First-principles data

r²SCAN with HSE06 band edges gives ErS on a diamond(110) substrate (remark: this method failed its lab check; 4f levels left out) a Schottky barrier to the conduction band of 4.21 eV and a Schottky barrier to the valence band of 1.09 eV.
r²SCAN+rVV10 with HSE06 band edges gives Ta2Si(112) [I4/mcm]/CsCuO(110) [Cmcm] (remark: this method failed a lab check: a barrier's change between two metals on one substrate) a Schottky barrier to the conduction band of 1.22 eV and a Schottky barrier to the valence band of 0.96 eV.
r²SCAN with hybrid band edges predicts that a film of a-Sc0.9Ga0.1O1.5 on GaN (remark: a learned potential made the glass; this method failed a lab check: barrier for electrons) has a conduction band discontinuity (barrier for electrons) of 1.754 eV.
r²SCAN+rVV10 with HSE06 band edges predicts that Cu(001) on NaTaO3(001) (orthorhombic perovskite structure) has a Schottky barrier to the conduction band of 0.17 eV.
r²SCAN+rVV10 with HSE06 band edges predicts that LaSe(100) [Fm-3m]/BaTiO3(100) [Amm2] (remark: this method failed a lab check: a barrier's change between two metals on one substrate) has a Schottky barrier to the conduction band of 0.17 eV and a Schottky barrier to the valence band of 3.34 eV.
r²SCAN+rVV10 with HSE06 band edges predicts that the interface between Rh(111) and La2SiO5(−101) has a Schottky barrier to the conduction band of 3.21 eV.
r²SCAN+rVV10 with HSE06 band edges predicts that monolayer α-In2Se3 (tetrahedral In down) on NiAl(110) (remark: this method failed a lab check: a barrier's change between two contacts, against spectra) has a Schottky barrier to the conduction band of 0.533 eV and a Schottky barrier to the valence band of 1.004 eV.
r²SCAN+rVV10 with HSE06 band edges predicts that Tm(10-10) [P63/mmc]/SrMoO4(001) [I41/a] (remark: this method failed a lab check: a barrier's change between two metals on one substrate; 4f levels left out) has a Schottky barrier to the conduction band of 0.46 eV and a Schottky barrier to the valence band of 4.72 eV.
r²SCAN+rVV10 with HSE06 band edges predicts that the Cd(10-10)–1L-h-BN interface has a Schottky barrier to the conduction band of 2.652 eV and a Schottky barrier to the valence band of 2.969 eV.
r²SCAN with HSE06 band edges gives C49-TiSi2 on a Si(110) substrate, with segregated Ga (remark: this method failed its lab check) a Schottky barrier to the conduction band of 0.51 eV and a Schottky barrier to the valence band of 0.61 eV.
r²SCAN+rVV10 with HSE06 band edges predicts that the interface between Pt3Sn(111) and layered boron nitride-type BN(0001) has a Schottky barrier to the conduction band of 3.76 eV.
r²SCAN+rVV10 with HSE06 band edges predicts that Ti3AlN(100) [Pm-3m]/SrBr2(001) [P4/n] (remark: this method failed a lab check: a barrier's change between two metals on one substrate) has a Schottky barrier to the conduction band of 1.72 eV and a Schottky barrier to the valence band of 3.79 eV.
r²SCAN+rVV10 with HSE06 band edges predicts that Al(111) [Fm-3m]/TlF(100) [Pbcm] (remark: this method failed a lab check: a barrier's change between two metals on one substrate) has a Schottky barrier to the conduction band of 1.03 eV and a Schottky barrier to the valence band of 2.46 eV.
r²SCAN+rVV10 with HSE06 band edges predicts that LuPd(110) [Pm-3m]/KPrTe2(10-14) [R-3m] (remark: this method failed a lab check: a barrier's change between two metals on one substrate; 4f levels left out) has a Schottky barrier to the conduction band of 0.21 eV and a Schottky barrier to the valence band of 1.39 eV.
r²SCAN with hybrid band edges predicts that a film of a-Si0.8Nb0.2O2.1 on GaN (remark: a learned potential made the glass; this method failed a lab check: barrier for electrons) has a conduction band discontinuity (barrier for electrons) of 2.368 eV.
r²SCAN with HSE06 band edges predicts that TiS on a Si(110) substrate (remark: this method failed its lab check) has a Schottky barrier to the conduction band of 0.36 eV and a Schottky barrier to the valence band of 0.75 eV.
r²SCAN with HSE06 band edges predicts that V3Si on a Si(111) substrate, with segregated Au (remark: this method failed its lab check) has a Schottky barrier to the conduction band of 0.38 eV and a Schottky barrier to the valence band of 0.74 eV.
r²SCAN+rVV10 with HSE06 band edges predicts that NbAs(001) [I41md]/Hf2N2S(01-11) [P-3m1] (remark: this method failed a lab check: a barrier's change between two metals on one substrate) has a Schottky barrier to the conduction band of 0.15 eV and a Schottky barrier to the valence band of 1.60 eV.
r²SCAN with HSE06 band edges predicts that Y5Si3 on an InAlAs2(001) substrate (remark: this method failed its lab check) has a Schottky barrier to the conduction band of 0.35 eV and a Schottky barrier to the valence band of 1.01 eV.
HSE06 hybrid DFT gives substitutional Ge on the Si site at the Sc3Si5(11-20)/Si(001) interface (areal density 1.12 × 10¹⁴ cm⁻²) (remark: an idealized interface; the same calculation in r2SCAN failed its lab check) an n-type SBH of 0.16 eV and a p-type Schottky barrier height of 0.99 eV.
r²SCAN with HSE06 band edges gives Nb5Si3 on a Si(100) substrate, with segregated Pt (remark: this method failed its lab check) a Schottky barrier to the conduction band of 0.54 eV and a Schottky barrier to the valence band of 0.58 eV.
r²SCAN with HSE06 band edges predicts that MoPt2Si3 on an InGaAs2(001) substrate (remark: this method failed its lab check) has a Schottky barrier to the conduction band of 0.02 eV and a Schottky barrier to the valence band of 0.50 eV.
r²SCAN with HSE06 band edges predicts that V3Ir on a GaP(100) substrate (remark: this method failed its lab check) has a Schottky barrier to the conduction band of 1.13 eV and a Schottky barrier to the valence band of 1.10 eV.
r²SCAN with HSE06 band edges predicts that Ni2Si on Si(111), with segregated Al (remark: this method failed its lab check) has a Schottky barrier to the conduction band of 0.41 eV and a Schottky barrier to the valence band of 0.70 eV.
r²SCAN+rVV10 with HSE06 band edges gives Ni(100) [Fm-3m]/BaSb2O6(10-12) [P-31m] (remark: this method failed a lab check: a barrier's change between two metals on one substrate) a Schottky barrier to the conduction band of 0.82 eV and a Schottky barrier to the valence band of 4.04 eV.
r²SCAN+rVV10 with HSE06 band edges predicts that I4/mcm CoSn2(101) on F-43m InAs(110) (remark: this method failed a lab check: a barrier's change between two metals on one substrate) has a Schottky barrier to the conduction band of -0.45 eV and a Schottky barrier to the valence band of 0.74 eV.
r²SCAN+rVV10 with HSE06 band edges gives the W(110)–1L-ZrSe2 interface (remark: the sheet didn't stay whole; this method failed a lab check: a barrier's change between two contacts, against spectra) a Schottky barrier to the conduction band of 0.469 eV and a Schottky barrier to the valence band of 0.573 eV.
r²SCAN with HSE06 band edges gives MgIn on a 4H-SiC(000-1) substrate (remark: this method failed its lab check) a Schottky barrier to the conduction band of 1.26 eV and a Schottky barrier to the valence band of 1.88 eV.
r²SCAN with HSE06 band edges gives CuSe2 on a 3C-SiC(110) substrate (remark: this method failed its lab check) a Schottky barrier to the conduction band of 0.45 eV and a Schottky barrier to the valence band of 1.78 eV.
r²SCAN+rVV10 with HSE06 band edges gives Cmce CoGe2(110) on Pnma Mg2SiO4(101) (remark: this method failed a lab check: a barrier's change between two metals on one substrate) a Schottky barrier to the conduction band of 3.50 eV and a Schottky barrier to the valence band of 3.28 eV.
r²SCAN with hybrid band edges predicts that amorphous Nd0.6Si0.4O1.7 on 4H-SiC (remark: a learned potential made the glass; this method failed a lab check: barrier for electrons; 4f levels left out) has a conduction band discontinuity (barrier for electrons) of 1.451 eV.
r²SCAN+rVV10 with HSE06 band edges predicts that TaP(001) [I41md]/HfZrO4(001) [P21] [ferroelectric hafnia (100)] (remark: this method failed a lab check: a barrier's change between two metals on one substrate) has a Schottky barrier to the conduction band of 1.79 eV and a Schottky barrier to the valence band of 3.93 eV.